Crystal  Symmetry  System  Theory  Remark  Electron effective mass m* [m_0]  lab value
thortveitite-type indium pyrosilicate  -  at 5 gigapascals  DFT (PBEsol)  -  0.35  -
spinel zinc aluminum sulfide  -  -  DFT (LDA)  -  0.42  -
In2Al2AsSb3  Pmm2  -  DFT (r2SCAN)  doubtful  0.07  -
spinel Y2CdS4  -  (001) biaxial strain, ε = -3%  GLLB-SC  -  0.27  -
GaAlBN3  Cm, No. 8  -  DFT (r2SCAN)  -  0.35  -
Sn3Ge3N8  Pm, No. 6  (001) biaxial strain, ε = -2%  DFT (PBEsol)  -  0.17  -
zinc monoselenide  P3m1, No. 156  lattice fixed to that of ZnS  revPBE  -  0.13  unstrained ZnSe (phase not stated): electron mass 0.17 m_e (300 K, zincblende and wurtzite not distinguished)
Ge2BiScS5  P3m1, No. 156  -  DFT (LDA)  -  0.71  -
BiSbTe3  -  sheet  DFT (LDA)  -  0.09  -
CdSnO2  P4mm  -  LDA (VWN)  -  0.36  -
TiPb2O6 (titanium lead oxide)  C222, No. 21  -  DFT (r2SCAN)  doubtful  1.78  -
Ga8Te2Se3S3  Cm, No. 8  -  rev-vdW-DF2  -  0.14  -